Simulation summary

r2SCAN+rVV10 run on α-cristobalite SiO₂(101) terminated by 4.9 non-geminal single silanol groups per nm², reaction O-Si(SiCl3)Cl2* + H2O → O-Si(SiCl3)Cl(OH)* + HCl (co-reactant's ligand exchange; following O-H* + Si2Cl6 → O-Si(SiCl3)Cl2* + HCl; the grafted Si is bonded to one O of the surface; SiCl3 = trichlorosilyl), 1.63 nm² surface cell finished: Si–O distance for the bond formed in the reaction, in the product = 1.62 angstrom, H–O distance for the bond formed in the reaction, in the product = 0.97 angstrom